First-principles data

Crystal, System, Method, Mean bond length ⟨Ta–F⟩ [Å], Average Ta–O(hydroxide) bond length [Å], Count of donated hydrogen bonds to outer-sphere water, Total number of HBs accepted from the outer solvating waters
aqueous [TaF2(OH)4]⁻ ion, "octahedral coordination, spin singlet", B3LYP-D4/C-PCM with 12 explicit outer waters, 1.974, 1.984, 3, 6